Simulation summary

Compound  Space group  Case  Theory  Remark  Result  measured
Ga7LiNb10  Cm  far pair  SOGGA  doubtful: it includes the strain energy of another functional's geometry  energy of the pair relative to the two isolated defects -1.001 eV  -
Nb3S4  P6_3/m  substitutional potassium on the niobium site, 1 in 12  r2SCAN  -  density of states within about 0.4 eV of the Fermi energy 0.383 states/eV per atom  -
AlB2-type Zn2Sc(11-20) slab  -  6.4 Å film  r2SCAN  -  density of states within about 0.2 eV of the Fermi energy 1.080 states/eV per atom  -
PtPd6Ag2  C2/m  (100) surface, 12.4 Å film  r2SCAN  -  density of states within about 0.2 eV of the Fermi energy 1.377 states/eV per atom  -
PtSeTe  P2_1/m  neutral platinum-on-tellurium antisite, 24-atom cell  r2SCAN  -  density of states within about 0.4 eV of the Fermi energy 0.281 states/eV per atom  -
NbFeBa2O6  Fm-3m  substitutional nitrogen on the oxygen site, 1 in 24  r²SCAN+rVV10  not the ground state  energy of substitution 4.74 eV  -
YNaP2S6  P-1  neutral phosphorus-on-sulfur antisite (site 5 of 6), 40-atom cell, from the pure elements  MACE-MPA-0 (machine-learned potential)  -  energy of formation 1.78 eV  -
21R-SiC  R3m  -  LDA  doubtful: it includes the strain energy of another functional's geometry  E_form -0.25 eV/atom  SiC (phase not stated): formation enthalpy = -15 kcal/mol (298 K)
Sn5Ge5Si2  P3m1  substitutional arsenic on the germanium site (site 1 of 5), 1 in 15  HSE06  -  calculated E_gap (HOMO-LUMO) 0.000 eV  -
Sc5ZrSb6  C2/m  neutral Sc vacancy (site 2 of 3), 48-atom cell  HSE06  -  density of states within about 0.4 eV of the Fermi energy 0.167 states/eV per atom  -
MgTl2SiTe2Se2  C2  -  TASK  -  hole effective mass (harmonic mean over directions) 0.573 m0  -
Al2In3P4As(100) slab  Imm2  8.1 Å film  AM05  -  valence band maximum below the vacuum level 5.10 eV  -